Calculated properties

[DFT (PBEsol)] Mo2 Se6 W1, neutral antisite molybdenum on the selenium sublattice (next to 2 Mo and 1 W) in a sheet, vs. pure elements, 27 atoms/cell: formation energy = 5.40 eV
[DFT (PBEsol)] Sc2SbSe (space group Pnma): mean atomic volume = 22.5 Å^3/atom
[r2SCAN meta-GGA] Mo1 Si6 Ta1 W1 (space group I4mm), neutral antisite tantalum on the tungsten sublattice, supercell of 36 atoms: electronic DOS in a window of about ±0.4 eV centered on the Fermi energy = 0.205 states/eV per atom
[DFT (PBEsol)] Br2 Cl2 Mg1 Rb2 (space group I4/mmm), (100) surface plane, 10.0-Å-thick slab: electron affinity χ = 1.92 eV